{"compound": "Pt3Cu2La", "space_group": "Cmmm", "method": "PET-OMat-S (machine-learned potential)", "transverse elastic wave velocity in the polycrystal [km s⁻¹]": 2.017, "elastic-constant Debye temperature T_D [K]": 258.5}
{"compound": "ordered Si0.875Ge0.125", "space_group": "P-43m", "method": "r2SCAN meta-GGA", "transverse elastic wave velocity in the polycrystal [km s⁻¹]": 4.953, "elastic-constant Debye temperature T_D [K]": 595.4}
{"compound": "ordered GaTe0.25Se0.25S0.5", "space_group": "Pm", "method": "DFT-LDA", "remark": "doubtful: it relaxed to a cell whose proportions differ from the given one's by over 8%", "transverse elastic wave velocity in the polycrystal [km s⁻¹]": 1.513, "elastic-constant Debye temperature T_D [K]": 173.7}
{"compound": "ordered Ca3Sn0.5Ge0.5O", "space_group": "Fm-3m", "method": "SevenNet-0 (machine-learned potential)", "transverse elastic wave velocity in the polycrystal [km s⁻¹]": 3.034, "elastic-constant Debye temperature T_D [K]": 358.1}
{"compound": "Sn4S3O5", "space_group": "P1", "method": "MACE-MPA-0+D3(BJ) (machine-learned potential)", "transverse elastic wave velocity in the polycrystal [km s⁻¹]": 2.273, "elastic-constant Debye temperature T_D [K]": 304.0}
{"compound": "TiSnSiO6", "space_group": "P1", "method": "rigid-ion Morse (force field)", "remark": "doubtful: it relaxed to a cell whose proportions differ from the given one's by over 8%", "transverse elastic wave velocity in the polycrystal [km s⁻¹]": 2.033, "elastic-constant Debye temperature T_D [K]": 256.1}
{"compound": "Ta2InScO8", "space_group": "P2", "method": "MACE-MPA-0+D3(BJ) (machine-learned potential)", "transverse elastic wave velocity in the polycrystal [km s⁻¹]": 3.013, "elastic-constant Debye temperature T_D [K]": 438.6}
{"compound": "Y2GeSiO7", "space_group": "Cm", "method": "DFT (PBEsol)", "transverse elastic wave velocity in the polycrystal [km s⁻¹]": 3.440, "elastic-constant Debye temperature T_D [K]": 482.6}
{"compound": "ordered Ga0.8Al0.2As", "space_group": "Imm2", "method": "MACE-MPA-0 (machine-learned potential)", "transverse elastic wave velocity in the polycrystal [km s⁻¹]": 2.654, "elastic-constant Debye temperature T_D [K]": 307.2}
{"compound": "ordered Na2Se0.75S0.25", "space_group": "Pm-3m", "method": "DFT (PBEsol)", "transverse elastic wave velocity in the polycrystal [km s⁻¹]": 2.532, "elastic-constant Debye temperature T_D [K]": 286.3}
{"compound": "ordered In0.25Ga0.75N", "space_group": "P-43m", "method": "PET-MAD-S 1.6 (machine-learned potential)", "transverse elastic wave velocity in the polycrystal [km s⁻¹]": 3.797, "elastic-constant Debye temperature T_D [K]": 544.6}
{"compound": "HgMg4ZnS4Se2", "space_group": "Cm", "method": "PET-OMAD-S (machine-learned potential)", "transverse elastic wave velocity in the polycrystal [km s⁻¹]": 2.080, "elastic-constant Debye temperature T_D [K]": 243.6}
{"compound": "RuTi2Sr3O9", "space_group": "P-3m1", "method": "r2SCAN meta-GGA", "transverse elastic wave velocity in the polycrystal [km s⁻¹]": 4.400, "elastic-constant Debye temperature T_D [K]": 636.6}
{"compound": "NbTaLi16P8O", "space_group": "R3", "method": "MACE-MPA-0 (machine-learned potential)", "transverse elastic wave velocity in the polycrystal [km s⁻¹]": 3.470, "elastic-constant Debye temperature T_D [K]": 455.2}
{"compound": "Ac3La", "space_group": "Pm-3m", "method": "PET-OMat-S (machine-learned potential)", "transverse elastic wave velocity in the polycrystal [km s⁻¹]": 1.025, "elastic-constant Debye temperature T_D [K]": 97.80}
{"compound": "Al4SiO8", "space_group": "C2/m", "method": "DFT (PBEsol)", "transverse elastic wave velocity in the polycrystal [km s⁻¹]": 5.587, "elastic-constant Debye temperature T_D [K]": 870.3}
{"compound": "SrAg2Au3", "space_group": "Cmmm", "method": "PET-OMAD-S (machine-learned potential)", "transverse elastic wave velocity in the polycrystal [km s⁻¹]": 1.627, "elastic-constant Debye temperature T_D [K]": 198.3}
{"compound": "ordered Cd0.75Zn0.25Te0.25Se0.75", "space_group": "R3m", "method": "SevenNet-0 (machine-learned potential)", "transverse elastic wave velocity in the polycrystal [km s⁻¹]": 1.599, "elastic-constant Debye temperature T_D [K]": 172.9}
{"compound": "Ti6BGaSi", "space_group": "P-6", "method": "PET-OMAD-S (machine-learned potential)", "transverse elastic wave velocity in the polycrystal [km s⁻¹]": 4.139, "elastic-constant Debye temperature T_D [K]": 559.1}
{"compound": "Cr3AlCd2S8", "space_group": "R-3m", "method": "PET-OMat-S (machine-learned potential)", "transverse elastic wave velocity in the polycrystal [km s⁻¹]": 2.594, "elastic-constant Debye temperature T_D [K]": 321.6}
{"compound": "ordered Ga0.8Al0.2P0.8As0.2", "space_group": "R3m", "method": "DFT (PBEsol)", "transverse elastic wave velocity in the polycrystal [km s⁻¹]": 3.495, "elastic-constant Debye temperature T_D [K]": 421.0}
{"compound": "ordered InAl0.5Ga0.5O3", "space_group": "Cm", "method": "MACE-MPA-0+D3(BJ) (machine-learned potential)", "transverse elastic wave velocity in the polycrystal [km s⁻¹]": 3.226, "elastic-constant Debye temperature T_D [K]": 465.7}
{"compound": "Al8SbAs5Bi2", "space_group": "I-42m", "method": "PET-OMAD-S (machine-learned potential)", "transverse elastic wave velocity in the polycrystal [km s⁻¹]": 2.551, "elastic-constant Debye temperature T_D [K]": 286.9}
{"compound": "Hf2SiGeO8", "space_group": "P-1", "method": "SevenNet-0 (machine-learned potential)", "transverse elastic wave velocity in the polycrystal [km s⁻¹]": 3.728, "elastic-constant Debye temperature T_D [K]": 562.2}